First-principles data

According to DFT (r2SCAN), BaSr [P4/mmm] has a density of states within about 0.4 eV of the Fermi level of 1.492 states/eV per atom and an energy of mixing from Sr and Ba in the Fm-3m structure of -0.570 meV/atom.